Computed values

| formula | space group | theory | optical dielectric constant (real part, 633 nm) | optical dielectric constant (imaginary part, 633 nm) |
|---|---|---|---|---|
| Cu4Rh2Sr | No. 139 | DFT (r2SCAN) | -4.4 | 19 |
| Ca3Au7Si4 | Imm2 | DFT (r2SCAN) | -1.0 | 21 |
| Ba2PdSe | Cmcm | r2SCAN+rVV10 | 5.7 | 4.8 |
| Ag2Cu5Pd2 | No. 12 | DFT (r2SCAN) | -9.5 | 13 |
| Ba4SbOTe | No. 63 | r2SCAN+rVV10 | 6.9 | 1.5 |
| W3Ta4Ti2 | No. 164 | DFT (r2SCAN) | 0.20 | 15 |
| GaFe4Zr | No. 216 | DFT (r2SCAN) | 3.3 | 25 |
| SnSc2S | No. 160 | DFT (r2SCAN) | -2.7 | 20 |